At the HSE06 ΔSCF on r2SCAN+rVV10 geometries level, an In atom (bonded to 2 O of the surface) of intact adsorbed InCp on amorphous InGaZnO4 with 6.9 OH per nm² (coverage 0.86 per nm²) (remark: its lab check passed, but had no case like this; one small patch, and a learned potential made the glass; the surface is metastable, as it has a lower form; partly dissociated, with a bond stretched by over 18%) shows an In 3d5/2 BE shift from the substrate signal of 0.54 eV.
According to HSE, Ga on Si's site next to interstitial H in alpha-quartz SiO2 [P3221] (charge -1, spin 1/2, about C1 symmetry, nucleus: Si with 4 O at 1.57 to 1.63 Å, 3.23 Å from the atom with the most spin) (remark: this charge is never the stable one) has a spin-up minus spin-down electron count in the atom's Voronoi cell of 0.006 electrons, a site-projected net spin of s character (PAW sphere) of 0.002 electrons, a PAW-sphere p spin population of the atom of 0.003 electrons and a d-projected spin magnetization within the atom's PAW sphere of 0.002 electrons.